First-principles data

## initially bare C-type (bixbyite) Y₂O₃(111) after 2-for-1 substitution of Cl for O at 6.2 O sites per square nanometer, removal of one surface atom as YCl3(g), 1.94 nm² slab cell
HSE06//r²SCAN+rVV10 results
remark: not checked against measurements; a rebuilt layer, which a real surface needn't reach; an upper bound
ΔE_removal at the most favorable site found, with any ligands drawn from the surface: 1.88 eV

## zinc-blende indium phosphide, O on the P site (O_P), uncharged, spin magnetic moment 1 μB
r2SCAN results
O displacement from the ideal lattice site: 0.01 Å

## clean (110) surface of tungsten, Mo(CO)6 adsorbed on a full inhibitor layer of butylphosphonic acid (bound by BuPO3H2 → PC4H10O3* + ½ H2; 5.4 per nm²), less one molecule per cell,, in-plane cell area 1.48 nm²
transition-state theory on optB88-vdW//r²SCAN+rVV10 results
remark: not checked against measurements; the reference layer relaxed to a lower form; with estimated vibrations
molecular desorption activation energy from the local Arrhenius slope at 250 °C: 0.59 eV
log10 of the molecular desorption rate constant in s⁻¹ at 150 °C: 9.3
log10 of the molecular desorption rate constant in s⁻¹ at 250 °C: 10.7
log10 of the molecular desorption rate constant in s⁻¹ at 350 °C: 11.6

## low-cristobalite SiO₂(101) (single-silanol coverage: 4.9 nm⁻²), band of the Si-O stretch of OH bonded to Hf and Si (mixed with the motion of the slab's own bonds; one mode per cell) at the reacting site before the step Hf-O-H* + ZrCl4 → Hf-O-ZrCl3* + HCl (earlier: HfCl4 binds at O-H and loses Cl as HCl, then H2O replaces the grafted group's Cl with OH, releasing HCl (three times)), 1.6 nm² per periodic cell
rev-vdW-DF2 results
average length of the stretching bonds: 1.682 Å

## gas-phase reaction ZrCl2(OiPr)2 → ZrCl(OiPr)2 + Cl
a collision-limit estimate on r²SCAN-D4//PBE0-D3(BJ) results
remark: not checked against measurements
common logarithm of an upper bound on the high-pressure-limit rate constant in s⁻¹ at 200 °C: -37.9
common logarithm of an upper bound on the high-pressure-limit rate constant in s⁻¹ at 300 °C: -28.3
common logarithm of an upper bound on the high-pressure-limit rate constant in s⁻¹ at 400 °C: -21.5

## TiN(111) with a full monolayer of O at the next-layer N lattice sites and 1/3 ML H bonded to O, reaction O-H* + MoO2Br2 → O-MoO2Br* + HBr, in-plane cell area 0.93 nm²
r²SCAN+rVV10 results
remark: this method missed its lab check on barriers; crowded by its periodic images; the adsorbed molecule is an ion; the path was followed in a higher electronic state
activation barrier relative to the adsorbed state: 1.04 eV

## RuAl in Pm-3m, Al on Ru's site at the top of the slip by [001] on (110)
r2SCAN results
remark: not checked against measurements; this method probably overstates the magnetism; the straight path's top, though a path that relaxes sideways is lower
ΔE_seg (site adjacent to the fault plane, nearest position, negative = segregation favored): 0.345 eV
segregation energy at the lowest-energy site near the fault (negative = bound): -0.019 eV

## hydrogen-terminated silicon (110) with one Si-H bond per top-layer atom, etch step (*Si)(*SiH)SiF2 + HF(g) + H2O(g) → (*Si)SiF3 + *SiH2 + H2O(g) (HF breaking the Si-Si chain bond, with H2O as the proton's relay; once the site has reacted with 1 HF), A_cell = 1.25 nm²
r²SCAN+rVV10 results
remark: its k-points omit Γ, so the gap may be too wide
slab LUMO energy vs. vacuum after reaction, with any gas-phase product removed: -3.65 eV

## the gas-phase dissociation SnMe3(NSi2H6)⁻ → SnMe3 + NSi2H6⁻
ωB97M-V//ωB97X-D3(BJ) results
remark: not checked against measurements; the ion is at best metastable
dissociation energy at 0 K: 0.78 eV

## β-Si₃N₄(0001) covered with NH₂ (6.0 nm⁻²) and NH (6.0 nm⁻²), band of the rock of NH2 bonded to Si (2 modes per cell) at the reacting site before the step N-H* + SiMe2(NMe2)2 → N-SiMe2(NMe2)* + HNMe2, 1.5 nm² per periodic cell
r²SCAN+rVV10 results
remark: such values missed their lab check in r2SCAN+rVV10; less sure, as it couples to atoms that were held
intensity-weighted harmonic frequency ΣI_iω_i/ΣI_i: 879 cm-1
ν̃_harm with H replaced by ²H: 705 cm-1

## wurtzite-type AlN with lutetium substituted on 41.7% of the cation sites, zero pressure, single Al₂₈Lu₂₀N₄₈ SQS realization, lowest switching path found with all atoms free to move independently, 48 f.u.
HSE06 on r²SCAN+rVV10 geometries results
remark: not checked against measurements
ferroelectric switching barrier: 44.2 meV per formula unit

## interstitial H in a stack of amorphous SiO₂ between TaN(001) electrodes with 4.0 extra O per nm², interface 1, 1.6 Å from the electrode's surface plane, 8.0×10¹³ /cm²
PBEsol results
remark: one site in one model
number of electrons donated to the metal gate by the defect, Bader partitioning: -0.29
Bader charge of the H atom: -0.41 e

## one In atom on free-standing pristine monolayer InSe, at the transition state for passing through
r²SCAN+rVV10 results
distance from the sheet's mid-plane: 2.87 Å
In Bader charge: 0.54 e
Hirshfeld magnetic moment of In: 0.07 μB
total magnetization: 1 μB
d_min(In–Se): 2.60 Å
nearest-neighbor In-In distance: 2.87 Å

## atomic chlorine incorporated interstitially in tetragonal WSi₂ just below its Si-terminated (112) facet, 1.2 Cl nm⁻², minimum-energy site for 2.15 Å ≤ depth ≤ 4.3 Å
rev-vdW-DF2 results
remark: this method missed its lab check on pure metals; metastable, as a structure with a displaced host atom lies lower
solution energy E_sol of Cl relative to HCl(g) − ½ H₂(g) (E_sol < 0 exothermic): 7.83 eV
E − E(Cl on surface): 9.40 eV

## cubic rhodium aluminide (RhAl) in Pm-3m, no. 221, N hopping between interstitial positions
RPBE + harmonic transition-state theory on rescaled r²SCAN geometries and vibrations results
remark: not checked against measurements; most of the impurity would be trapped at vacancies, so a measured diffusivity would be lower
log₁₀ D (D in m²/s) at 100 °C: -8.5
log₁₀ D (D in m²/s) at 400 °C: -7.8
log₁₀ D (D in m²/s) at 800 °C: -7.5
diffusion activation energy Q (from the slope of the Arrhenius plot at 400 °C): 0.11 eV
log10 of the diffusion pre-exponential factor D0 (m²/s) at 400 °C: -7.0

## gaseous GaMeBr2⁺, doublet, cation of: dibromo(methyl)gallium
ωB97X-D3(BJ) results
internuclear separation R(Ga–C): 1.918 Å
gallium–bromine distance (centre to ligand): 2.325 Å
Br–Ga–Br angle: 78 deg
∠Br–Ga–C: 141 deg